Task: estimate the HSE06 on r2SCAN+rVV10 geometries result for an isolated slab with 6 metal-atom layers built from bulk P42/nmc Hf₀.₅Zr₀.₅O₂ in the (110) orientation (indexed on a 3.6 × 3.6 × 5.2 Å cell, Hf and Zr in alternate planes, with 1 × (O added as a peroxide) on each face per 26 Å² cell) (remark: not checked against measurements; it may have no barrier to the lower form; only metastable; the k-mesh can miss a band edge).
Answer: ionisation potential referenced to the higher of the two faces' vacuum levels 8.19 eV, depth of the valence band maximum below the lower of the two surface vacuum levels 8.11 eV, EA (higher-vacuum-level surface) 2.98 eV, EA (lower-vacuum-level face) 2.89 eV and theoretical electronic band gap (counting any surface states) 5.21 eV

Task: estimate the PBEsol + Landauer transport result for the fcc Cu(111) / D022 Al3V(112) junction (listed from the bottom up, matched at 19:4 surface cells, strained by up to 2%, each crystal's close-packed rows turned from the last one's by 23°) (remark: the same calculation in r2SCAN missed its lab check on sharp joins of pure metals; an idealized interface; sensitive to the cell, as the crystal has few channels; its magnetic state is unsure).
Answer: RA of the spin-up channel alone 18.6 fΩ m² and spin-down resistance-area product 18.6 fΩ m²